Computed values

Within DFT-PBEsol, an Au<sub>Cu</sub> center in tetragonal WPt<sub>6</sub>Cu intermetallic (P4/mmm, no. 123) (1 out of 4) is found to have a density of states N(E) averaged over approximately E<sub>F</sub> ± 0.4 eV of 0.730 states/eV per atom.
Within DFT-r2SCAN, triclinic Mo<sub>2</sub>AsS<sub>2</sub> (P-1, no. 2) is found to have a density of states N(E) averaged over approximately E<sub>F</sub> ± 0.4 eV of 0.348 states/eV per atom.
A v<sub>Mg</sub><sup>×</sup> center in rhombohedral magnesium rhodium germanide (Mg<sub>3</sub>Rh<sub>3</sub>Ge) (R-3m, no. 166) (supercell of 28 atoms) was studied in DFT-r2SCAN, where its density of states N(E) averaged over approximately E<sub>F</sub> ± 0.4 eV equals 0.281 states/eV per atom.
Within r2SCAN+SOC, monoclinic Pt<sub>8</sub>AgAu intermetallic (P2/m, no. 10) is found to have a density of states N(E) averaged over approximately E<sub>F</sub> ± 0.4 eV of 1.103 states/eV per atom.
Within MS0, a Mo<sub>Ir</sub><sup>×</sup> center (site 2 of 3) in orthorhombic Mo<sub>2</sub>CrIr<sub>5</sub> intermetallic (Amm2, no. 38) (supercell of 32 atoms) is found to have a density of states N(E) averaged over approximately E<sub>F</sub> ± 0.4 eV of 0.676 states/eV per atom.
A v<sub>B</sub><sup>×</sup> center in tetragonal manganese iron boride (Mn<sub>2</sub>FeB<sub>2</sub>) (P4/mbm, no. 127) (supercell of 40 atoms) was studied in DFT-r2SCAN, where its density of states N(E) averaged over approximately E<sub>F</sub> ± 0.4 eV equals 0.494 states/eV per atom, its spin polarisation in the vicinity of the Fermi level equals 24.91 %, its M<sub>tot</sub> per cell equals 52.52 μ_B and its maximum local spin moment equals 2.550 μ_B.
Within mBEEF, a P<sub>As</sub> center (next to 6 Hf) in trigonal manganese hafnium arsenide (MnHfAs<sub>2</sub>) (P-3m1, no. 164) (with 6.25% phosphorus) is found to have a density of states N(E) averaged over approximately E<sub>F</sub> ± 0.4 eV of 0.352 states/eV per atom, a spin polarisation in the vicinity of the Fermi level of -6.80 %, a M<sub>tot</sub> per cell of 30.27 μ_B and a maximum local spin moment of 3.776 μ_B.
Within DFT-PBEsol, a Se<sub>Mo</sub> center in monoclinic molybdenum arsenide (MoAs<sub>2</sub>) (C2/m, no. 12) (1 out of 12) is found to have a density of states N(E) averaged over approximately E<sub>F</sub> ± 0.4 eV of 0.423 states/eV per atom.
orthorhombic OsOCl<sub>2</sub> (Immm, no. 71) was studied in r2SCAN+D3(BJ) (remark: doubtful), where its density of states N(E) averaged over approximately E<sub>F</sub> ± 0.4 eV equals 0.247 states/eV per atom.
orthorhombic LaAuIn<sub>3</sub> intermetallic (Fmm2, no. 42) was studied in BEEF-vdW, where its density of states N(E) averaged over approximately E<sub>F</sub> ± 0.4 eV equals 0.469 states/eV per atom.
Within DFT-PBEsol, Sc substituting for Y in Ca3LaY3Te8 (R-3m) (1 in 6) is found to have a density of states N(E) averaged over approximately E<sub>F</sub> ± 0.4 eV of 0.335 states/eV per atom.
An O<sub>i</sub><sup>×</sup> center in tetragonal ScHf<sub>2</sub>Pt<sub>9</sub> intermetallic (P4/mmm, no. 123) (supercell of 24 atoms) was studied in DFT-PBEsol, where its density of states N(E) averaged over approximately E<sub>F</sub> ± 0.4 eV equals 0.435 states/eV per atom.
tetragonal FePtNi intermetallic (P4mm, no. 99) was studied in DFT-PBEsol, where its density of states N(E) averaged over approximately E<sub>F</sub> ± 0.4 eV equals 1.300 states/eV per atom, its spin polarisation in the vicinity of the Fermi level equals -29.79 % and its maximum local spin moment equals 2.774 μ_B.
Within TM, Hf2Ir2CoNiAl2 (P-4m2) is found to have a density of states N(E) averaged over approximately E<sub>F</sub> ± 0.4 eV of 0.440 states/eV per atom, a spin polarisation in the vicinity of the Fermi level of 28.20 % and a maximum local spin moment of 1.201 μ_B.
Within DFT-HSE06, a Ca<sub>i</sub><sup>×</sup> center in tetragonal Ca<sub>2</sub>Pt<sub>4</sub>Zn<sub>3</sub>Ga intermetallic (P-4m2, no. 115) (supercell of 30 atoms) is found to have a density of states N(E) averaged over approximately E<sub>F</sub> ± 0.4 eV of 0.275 states/eV per atom.
Within DFT-r2SCAN, a Be<sub>Ge</sub> center in orthorhombic Cu<sub>2</sub>GeS<sub>3</sub> (Imm2, no. 44) (1 out of 5) is found to have a density of states N(E) averaged over approximately E<sub>F</sub> ± 0.4 eV of 0.301 states/eV per atom.
Within DFT-PBEsol, a Cd<sub>Ga</sub> center (next to 4 Ir) in trigonal Ir<sub>2</sub>RhGa<sub>6</sub> intermetallic (P-3m1, no. 164) (1 out of 24) is found to have a density of states N(E) averaged over approximately E<sub>F</sub> ± 0.4 eV of 0.415 states/eV per atom.
Within DFT-PBEsol, an Au<sub>Pt</sub> center in hexagonal BaPtCu intermetallic (P-6m2, no. 187) (1 out of 8) is found to have a density of states N(E) averaged over approximately E<sub>F</sub> ± 0.4 eV of 0.420 states/eV per atom.
Within DFT-r2SCAN, a v<sub>Sc</sub><sup>×</sup> center (next to 1 As and 5 S) in tetragonal Sc<sub>4</sub>AsS<sub>3</sub> (I4/mmm, no. 139) (supercell of 32 atoms) is found to have a density of states N(E) averaged over approximately E<sub>F</sub> ± 0.4 eV of 0.416 states/eV per atom.
monoclinic barium copper germanide (BaCu<sub>2</sub>Ge) (C2/m, no. 12) was studied in DFT-HSE06, where its density of states N(E) averaged over approximately E<sub>F</sub> ± 0.4 eV equals 0.303 states/eV per atom.
Ga substituting for Al in Ti8Al2CN5 (P-3m1) (25% Ga) was studied in DFT-r2SCAN, where its density of states N(E) averaged over approximately E<sub>F</sub> ± 0.4 eV equals 0.330 states/eV per atom.
Within DFT-r2SCAN, a v<sub>Rh</sub><sup>×</sup> center in hcp Rh (P6<sub>3</sub>/mmc, no. 194) (supercell of 36 atoms) is found to have a density of states N(E) averaged over approximately E<sub>F</sub> ± 0.4 eV of 1.590 states/eV per atom.
A Ge<sub>Ga</sub> center (site 2 of 5) in triclinic ZnIn<sub>4</sub>Ga<sub>5</sub> intermetallic (P1, no. 1) (1 out of 15) was studied in DFT-PBEsol, where its density of states N(E) averaged over approximately E<sub>F</sub> ± 0.4 eV equals 0.389 states/eV per atom.
A Pt<sub>Ag</sub> center (next to 2 Ag, 4 Al and 6 Zn) in monoclinic Ag<sub>3</sub>Zn<sub>4</sub>Al<sub>2</sub> intermetallic (C2/m, no. 12) (1 out of 12) was studied in DFT-r2SCAN, where its density of states N(E) averaged over approximately E<sub>F</sub> ± 0.4 eV equals 0.265 states/eV per atom.